DFT results

With MACE-MPA-0 (machine-learned potential), we obtain for TiNi5Cu2 [I4/mmm] (biaxially strained by +0.8% in the (001) plane) an elastic strain energy of 0.806 meV/atom and a direction-averaged in-plane stress σ_ip (positive for tension) of 1.363 GPa. With PET-OMat-S (machine-learned potential), we obtain for Mn2Ge [P63/mmc] (uniaxially strained by -2% along [0001]) an elastic strain energy of 3.454 meV/atom and a uniaxial stress σ (positive in tension) of -4.523 GPa. With MACE-MPA-0 (machine-learned potential), we obtain for HfTi3C2N2 [Pmmm] (biaxially strained by +1% in the (001) plane) an elastic strain energy of 3.838 meV/atom and a direction-averaged in-plane stress σ_ip (positive for tension) of 5.750 GPa. Calculations on Sc8Cd3Ag [C2/m] (sheared by +1.12% between the [010] and [100] axes) with PET-OMAD-S (machine-learned potential) yield an elastic strain energy of 0.250 meV/atom and a tangential stress of 0.329 GPa. Calculations on Co2Pt2Cu3 [C2/m] (biaxially strained by +1.5% in the (001) plane) with MACE-MPA-0 (machine-learned potential) yield an elastic strain energy of 5.093 meV/atom and a direction-averaged in-plane stress σ_ip (positive for tension) of 4.121 GPa. Calculations on Tl2Ni3Se4 [Fmmm] (sheared by +1.2% between the [010] and [100] axes) with SevenNet-0 (machine-learned potential) (remark: doubtful: it relaxed to a cell whose proportions differ from the given one's by over 8%) yield an elastic strain energy of 0.028 meV/atom and a tangential stress of 0.036 GPa. With PBEsol, we obtain for In5AlGa2PAs7 [Pm] (biaxially strained by -3% in the (100) plane) an elastic strain energy of 17.80 meV/atom and a direction-averaged in-plane stress σ_ip (positive for tension) of -3.715 GPa. With MACE-MPA-0 (machine-learned potential), we obtain for Cu2HfSSe2 [C2/m] (uniaxially strained by -1.2% along [010]) an elastic strain energy of 0.793 meV/atom and a uniaxial stress σ (positive in tension) of -1.021 GPa. Calculations on Cr3Co [Pm-3n] (uniaxially strained by -0.8% along [001]) with PET-OMat-S (machine-learned potential) yield an elastic strain energy of 0.824 meV/atom and a uniaxial stress σ (positive in tension) of -2.935 GPa. Calculations on Ti2Fe2Rh2GaAl [P-4m2] (sheared by +6.75% between the [100] and [001] axes) with HISS yield an elastic strain energy of 32.04 meV/atom and a tangential stress of 11.96 GPa. With MACE-MPA-0 (machine-learned potential), we obtain for MoCo5 [Cmmm] (biaxially strained by +3% in the (100) plane) an elastic strain energy of 16.78 meV/atom and a direction-averaged in-plane stress σ_ip (positive for tension) of 7.076 GPa. With PBEsol, we obtain for Sr4AuZn3 [Pmm2] ((001) biaxial strain, ε_∥ = -3%, ε_⊥ = 0) (remark: doubtful) an elastic strain energy of 12.36 meV/atom. With Vashishta (force field), we obtain for 33R-silicon carbide [R3m] ((10-10) biaxial strain, ε_∥ = +2.4%, ε_⊥ = 0) an elastic strain energy of 18.47 meV/atom and a direction-averaged in-plane stress σ_ip (positive for tension) of 11.03 GPa. With PET-OMat-S+D3(BJ) (machine-learned potential), we obtain for silver thiophosphate (Ag3PS4) [Pmn21] (uniaxially strained by -2.4% along [010]) an elastic strain energy of 2.111 meV/atom and a uniaxial stress σ (positive in tension) of -1.252 GPa. With MACE-MPA-0 (machine-learned potential), we obtain for NbGeC2 [P3m1] (+2% biaxial strain in the (0001) plane, other dimensions held) an elastic strain energy of 11.10 meV/atom and a direction-averaged in-plane stress σ_ip (positive for tension) of 6.343 GPa. With PET-OMat-S (machine-learned potential), we obtain for Ti2NbCo6Ni3 [R3m] (biaxially strained by +0.5% in the (11-20) plane) an elastic strain energy of 0.646 meV/atom and a direction-averaged in-plane stress σ_ip (positive for tension) of 1.744 GPa. Calculations on fergusonite LuNbO4 [C2/c] (-2% uniaxial strain along [010]) with r²SCAN yield an elastic strain energy of 3.322 meV/atom and a uniaxial stress σ (positive in tension) of -4.562 GPa. With PBEsol, we obtain for Ga2AlAs3 [I-4m2] (+2.4% biaxial strain in the (001) plane, other dimensions held) an elastic strain energy of 11.95 meV/atom and a direction-averaged in-plane stress σ_ip (positive for tension) of 3.444 GPa. Calculations on Co7Al [Fm-3m] ((001) biaxial strain, ε_∥ = +1.6%, ε_⊥ = 0) with SevenNet-l3i5 (machine-learned potential) yield an elastic strain energy of 5.875 meV/atom and a direction-averaged in-plane stress σ_ip (positive for tension) of 5.196 GPa. Calculations on MoFe2B4 [Immm] (+2% biaxial strain in the (001) plane, other dimensions held) with MACE-MPA-0 (machine-learned potential) yield an elastic strain energy of 12.99 meV/atom and a direction-averaged in-plane stress σ_ip (positive for tension) of 11.87 GPa. Calculations on SiSn [P4122] (sheared by +3.6% between the [100] and [001] axes) with GFN1-xTB (tight binding) yield an elastic strain energy of -7.932 meV/atom and a tangential stress of -0.105 GPa. With PET-OMat-S (machine-learned potential), we obtain for TiV2Ta3Ge3 [Amm2] (sheared by +2.25% between the [001] and [100] axes) an elastic strain energy of 2.635 meV/atom and a tangential stress of 2.353 GPa. Calculations on In5GaN5As [Cm] (biaxially strained by -1% in the (001) plane) with GFN1-xTB (tight binding) yield an elastic strain energy of 1.102 meV/atom and a direction-averaged in-plane stress σ_ip (positive for tension) of -1.025 GPa. With PET-MAD-S 1.6 (machine-learned potential), we obtain for La4GeSi3 [Pmm2] (+1.5% biaxial strain in the (001) plane, other dimensions held) an elastic strain energy of 5.156 meV/atom and a direction-averaged in-plane stress σ_ip (positive for tension) of 2.076 GPa. Calculations on antiperovskite Ba3SnO (uniaxially strained by +3% along [001]) with r²SCAN yield an elastic strain energy of 4.883 meV/atom and a uniaxial stress σ (positive in tension) of 1.712 GPa. Calculations on Hg2Cd3Te5 [R3m] (biaxially strained by +2% in the (11-20) plane) with r²SCAN yield an elastic strain energy of 5.439 meV/atom and a direction-averaged in-plane stress σ_ip (positive for tension) of 1.295 GPa. With PET-OMat-S (machine-learned potential), we obtain for ZrIrCo [Imma] (-1.5% biaxial strain in the (010) plane, other dimensions held) an elastic strain energy of 10.54 meV/atom and a direction-averaged in-plane stress σ_ip (positive for tension) of -7.596 GPa. With PBEsol, we obtain for In3Ga4AlAs8 [Pm] (biaxially strained by -1% in the (010) plane) an elastic strain energy of 2.042 meV/atom and a direction-averaged in-plane stress σ_ip (positive for tension) of -1.232 GPa. Calculations on Bi2Ge3O9 [P63/m] ((11-20) biaxial strain, ε_∥ = -3.6%, ε_⊥ = 0) with PET-OMAD-S+D3(BJ) (machine-learned potential) yield an elastic strain energy of 18.69 meV/atom and a direction-averaged in-plane stress σ_ip (positive for tension) of -6.546 GPa. Calculations on cesium hexafluoroplatinate(IV) (Cs2PtF6) [P-3m1] (sheared by +0.75% between the [1-100] and [11-20] axes) with CHGNet 0.3.0 (machine-learned potential) yield an elastic strain energy of 0.031 meV/atom and a tangential stress of 0.064 GPa. With rev-vdW-DF2, we obtain for GaSb3S3Te3 [Pm] (uniaxially strained by -1% along [010]) an elastic strain energy of 0.659 meV/atom and a uniaxial stress σ (positive in tension) of -0.751 GPa. With r²SCAN, we obtain for Ga4Al3P3Sb4 [R3m] (biaxially strained by +0.8% in the (0001) plane) an elastic strain energy of 1.320 meV/atom and a direction-averaged in-plane stress σ_ip (positive for tension) of 1.109 GPa.